| formula | space group | theory | remark | formation energy referenced to the R3m phases of BaSr$_3$Zr$_2$Ti$_2$O$_{12}$ and BaCa$_3$Zr$_2$Ti$_2$O$_{12}$ [meV per atom] |
|---|---|---|---|---|
| BaSr$_2$CaZr$_2$Ti$_2$O$_{12}$ | No. 160 | PBEsol | doubtful: the cell and its end members may not have kept one structure | -0.075 |